First-principles data

Al2CS (11-20) surface in R3m, no. 160, t_film = 10.4 Å by HSEsol => valence band maximum below the vacuum level 5.31 eV
Ga5Al3As8 in P3m1, no. 156, germanium dopant on a gallium site (site 5 of 5), 1/15 substitution by PET-OMAD-S (machine-learned potential) => substitution energy E_sub 0.84 eV